Calculated properties

Crystal & Case & Method & Remark & Result \\
\hline
interstitial Si near the interface of Si4O5N2 on Si(001) & interface 1, 0.3 Å into a-Si4O5N2, charge +2: bonded to 1 N + 3 Si, charge -2: bonded to 1 O + 2 Si & TASK & one site in one model; one charge is only metastable; includes a wider rearrangement of the stack; the defect moves or rebonds away from this site; a charge may be bound only by the small cell; the same calculation in HSE06 missed its lab check & (-1/-2) charge transition level above the Si VBM 1.78 eV \\
an O vacancy near the interface of HfO2/SiO2 on Si(001) (model 2) & 3.7 Å into the amorphous HfO2 from interface 3, the second interface of SiO2 with HfO2, at a site bonded to 3 Hf & HSE06 hybrid DFT & one site in one model; one charge is only metastable; a lower structure may be missing; this method missed its lab check & (+2/0) charge transition level above the Si VBM 1.15 eV; E_c − E(+2/0), Si -0.03 eV; E_t − E_v (+2/0), a-HfO2 4.17 eV; (+2/0) charge transition level below the CBM of amorphous HfO2 1.38 eV; E_t − E_v (+2/0), a-SiO2 4.74 eV; (+2/0) charge transition level below the CBM of amorphous SiO2 2.73 eV \\
Si dangling bond (backed by two O and one Si) with added O near the interface of SiO2 on Si(001) (model 2) & within non-crystalline SiO2, 0.9 Å from interface no. 1 & HSE06 hybrid DFT & one site in one model; a lower structure may be missing; the passivant also bonds to other atoms; this method missed its lab check & (+1/0) charge transition level above the Si VBM 0.57 eV; (0/-1) charge transition level above the Si VBM 0.95 eV \\
a Si vacancy near the interface of Si3N4 on Si(001) & 9.3 Å into the Si from interface 1, at a site bonded to 4 Si & TASK & one site in one model; one charge is only metastable; a nearby site is lower; a lower state of another sort isn't counted; the same calculation in HSE06 missed its lab check & (+1/0) charge transition level above the Si VBM -0.05 eV \\
interstitial H atom near the interface of a Si2N2O layer on Si(001) & 0.5 Å into the Si from interface 1, bonded to 1 Si at charge +1, bonded to 1 Si at charge -1 & HISS & one site in one model; a metastable level in HSE06; includes a wider rearrangement of the stack; the same calculation in HSE06 missed its lab check & (+1/0) charge transition level above the Si VBM 1.26 eV \\
O vacancy near the interface of Hf0.5Zr0.5O2/SiO2 on the (001) surface of Si & 4.6 Å into the amorphous Hf0.5Zr0.5O2 from interface 2, the first interface of SiO2 with Hf0.5Zr0.5O2, at a site bonded to 2 Hf + 1 Zr & HISS & one site in one model; one charge is only metastable; the glass itself may hold the carrier; not converged with the cell's size; a lower structure may be missing; the same calculation in HSE06 missed its lab check & (+2/+1) charge transition level above the Si VBM 1.45 eV \\
As atom on the Si dangling-bond site, back-bonded to two Si and one O, near the Al2O3/Si(001) interface & depth 0.6 Å in the Si, lower (001) face against Al2O3, interface 2 & HSE06 hybrid DFT & one site in one model; this method missed its lab check & (-1/-2) charge transition level above the Si VBM 0.99 eV \\